First-principles data

Formula; Symmetry; Case; Theory; Remark; Computed widest band gap in the vicinity of the Fermi level [eV]
cadmium carbodiimide; R-3m; Au incorporated on the Cd sublattice, 1 in 8; HSE12; doubtful; 1.590